[DFT-LDA] AlPS4 [C2/m], 2D sheet, 1 layer: ionization potential = 6.37 eV
[DFT-LDA] CdClI [P21/m], sheet, 3 layers: ionization potential = 6.57 eV
[GGA-PBEsol] YWN3(010) surface [Pmc2_1], 17.7 Å film: ionization potential = 5.01 eV
[r²SCAN] wurtzite CdSe(10-10) surface [P6_3mc], 11.2 Å film: ionization potential = 5.96 eV; vs expt.: CdSe (wurtzite, P63mc): ionisation energy 6.5 eV
[HSEsol] CsLiMgS2(100) surface [I-4m2], 4.2 Å film: ionization potential = 5.25 eV
[r²SCAN] Cs2RuO2Cl4(100) surface [I4/mmm], 14.5 Å film: ionization potential = 6.62 eV
[DFT-LDA] GaAl4As2Sb3(100) surface [I-4m2], 4.2 Å film: ionization potential = 5.20 eV
[HSE12s] HgC4N2H4Br2(100) surface [C2/m], 6.0 Å film: ionization potential = 6.52 eV
[r²SCAN+rVV10] CsPbTlBr6 [P312], (11-20) surface, 11.3 Å film: ionization potential = 6.67 eV
[optPBE-vdW] La2ReO5 [I4/m], (100) surface, 8.9 Å film: ionization potential = 3.16 eV
[HISS] CaP4(010) surface [P2_1/c], 12.9 Å film: ionization potential = 5.03 eV
[r²SCAN+D3(BJ)] MgTe [R-3m], sheet, 1 layer: ionization potential = 6.27 eV